Calculated properties

trigonal ordered NbS$_{1.5}$Se$_{0.5}$ (P3m1, no. 156) / GFN1-xTB (tight binding) (remark: doubtful: it relaxed to a cell whose proportions differ from the given one's by over 8%; without LO-TO splitting) / top optical phonon 340 cm-1